First-principles data

Task: estimate the r2SCAN + SOC result for CB electrons in wurtzite gallium(III) phosphide.
Answer: maximum PF/τ at 300 K 57 ×10¹⁰ W/(m K² s), maximum PF/τ at 600 K 130 ×10¹⁰ W/(m K² s) and maximum PF/τ at 900 K 200 ×10¹⁰ W/(m K² s)

Task: estimate the HSE06 + SOC result for holes in niobium phosphide in I41md, #109.
Answer: maximum PF/τ at 300 K 14 ×10¹⁰ W/(m K² s), maximum PF/τ at 600 K 34 ×10¹⁰ W/(m K² s) and maximum PF/τ at 900 K 45 ×10¹⁰ W/(m K² s)

Task: estimate the HSE06 + SOC result for holes in layered perovskite La2Ag2Ti3O10.
Answer: maximum PF/τ at 300 K 41 ×10¹⁰ W/(m K² s), maximum PF/τ at 600 K 57 ×10¹⁰ W/(m K² s) and maximum PF/τ at 900 K 61 ×10¹⁰ W/(m K² s)

Task: estimate the r2SCAN + SOC result for holes in ErBi2O4Cl in P4/mmm, #123.
Answer: maximum PF/τ at 300 K 13 ×10¹⁰ W/(m K² s), maximum PF/τ at 600 K 37 ×10¹⁰ W/(m K² s) and maximum PF/τ at 900 K 54 ×10¹⁰ W/(m K² s)

Q: What does HSE06 + SOC give for holes in LiMgAs in F-43m?
A: The maximum PF/τ at 300 K is 10 ×10¹⁰ W/(m K² s), the maximum PF/τ at 600 K is 37 ×10¹⁰ W/(m K² s) and the maximum PF/τ at 900 K is 73 ×10¹⁰ W/(m K² s).

Task: estimate the HSE06 + SOC result for CB electrons in zircon-type calcium chromate.
Answer: maximum PF/τ at 300 K 4.6 ×10¹⁰ W/(m K² s), maximum PF/τ at 600 K 12 ×10¹⁰ W/(m K² s) and maximum PF/τ at 900 K 19 ×10¹⁰ W/(m K² s)